{"formula": "α-quartz silicon dioxide", "sg": "#154", "case": "complex formed by Al substituting for Si and Mg substituting for Si (Al_Si–Mg_Si), lowest formation energy configuration for each q", "xc": "r²SCAN", "remark": "the pair may not be bound; the supercell may bias an open shell's anisotropy; not checked against measurements", "slope of defect formation energy vs. (001) biaxial tensile strain, charge state -2, Fermi level at VBM [meV/%]": -124, "minimum ∂E_form/∂ε over orientations, uniaxial tension along [100] with lateral relaxation, charge state -2, Fermi level at E_v [meV/%]": -77, "max. dE_f/dε over orientations (uniaxial stress ∥ [100], tensile ε > 0, q = -2, E_F = E_VBM) [meV/%]": -24}
{"formula": "baddeleyite-type hafnium dioxide", "case": "complex formed by In substituting for Hf and an interstitial Li atom (In_Hf–Li_i), lowest formation energy configuration for each q", "xc": "HSE06", "remark": "the supercell may bias an open shell's anisotropy; not checked against measurements", "slope of defect formation energy vs. (001) biaxial tensile strain, charge state +1, Fermi level at VBM [meV/%]": -95, "first derivative of the defect formation energy with respect to tensile strain, [100] uniaxial stress, q = +1, Fermi level pinned at the top of the valence band [meV/%]": -57}
{"formula": "monoclinic gallia", "case": "complex formed by Ca substituting for Ga and Sn substituting for Ga (Ca_Ga–Sn_Ga), lowest formation energy configuration for each q", "xc": "HSE06", "remark": "the supercell may bias an open shell's anisotropy; not checked against measurements", "slope of defect formation energy vs. (001) biaxial tensile strain, charge state +1, Fermi level at VBM [meV/%]": -321, "first derivative of the defect formation energy with respect to tensile strain, [100] uniaxial stress, q = +1, Fermi level pinned at the top of the valence band [meV/%]": -64}
{"formula": "rhombohedral lanthanum aluminum oxide", "case": "Mn substituting for Al (Mn_Al), lowest formation energy configuration for each q", "xc": "r²SCAN", "remark": "rough, as the host's stress is far from linear; the supercell may bias an open shell's anisotropy; not checked against measurements", "slope of defect formation energy vs. (001) biaxial tensile strain, charge state +1, Fermi level at VBM [meV/%]": -26, "first derivative of the defect formation energy with respect to tensile strain, [100] uniaxial stress, q = +1, Fermi level pinned at the top of the valence band [meV/%]": -6}
{"formula": "cubic yttrium(III) oxide", "sg": "#206", "case": "complex formed by Ca substituting for Y and Ge substituting for Y (Ca_Y–Ge_Y), lowest formation energy configuration for each q", "xc": "HSE06", "remark": "the supercell may bias an open shell's anisotropy; not checked against measurements", "(dE_f/dε_∥)_min over orientations, (001) biaxial strain, tension positive, q = +1, E_F = E_VBM [meV/%]": 22, "max. slope of formation energy vs. (001) biaxial tensile strain across orientational variants of the defect, q = +1, E_F = VBM [meV/%]": 82, "minimum ∂E_form/∂ε over orientations, uniaxial tension along [110] with lateral relaxation, charge state +1, Fermi level at E_v [meV/%]": -8, "max. dE_f/dε over orientations (uniaxial stress ∥ [110], tensile ε > 0, q = +1, E_F = E_VBM) [meV/%]": 44}
{"formula": "monoclinic zirconium oxide", "case": "complex formed by F substituting for O and Nb substituting for Zr (F_O–Nb_Zr), lowest formation energy configuration for each q", "xc": "r²SCAN", "remark": "the supercell may bias an open shell's anisotropy; not checked against measurements", "slope of defect formation energy vs. (001) biaxial tensile strain, charge state +1, Fermi level at VBM [meV/%]": 44, "first derivative of the defect formation energy with respect to tensile strain, [100] uniaxial stress, q = +1, Fermi level pinned at the top of the valence band [meV/%]": 32}
{"formula": "zircon-type hafnium orthosilicate", "case": "vanadium substituting for Hf, lowest formation energy configuration for each q", "xc": "r²SCAN", "remark": "the supercell may bias an open shell's anisotropy; not checked against measurements", "slope of defect formation energy vs. (001) biaxial tensile strain, charge state -2, Fermi level at VBM [meV/%]": -37, "minimum ∂E_form/∂ε over orientations, uniaxial tension along [100] with lateral relaxation, charge state -2, Fermi level at E_v [meV/%]": -26, "max. dE_f/dε over orientations (uniaxial stress ∥ [100], tensile ε > 0, q = -2, E_F = E_VBM) [meV/%]": -10}